Simulation summary

crystal & space group & case & method & remark & energy relative to the Pm order with 36% unlike pairs [meV/atom] \\
\hline
ordered GaTe$_{0.625}$Se$_{0.375}$ & Pm, monoclinic & Pm-type order, 53% pairs of dissimilar atoms & LDA & doubtful: it includes the strain energy of another functional's geometry & -6.660 \\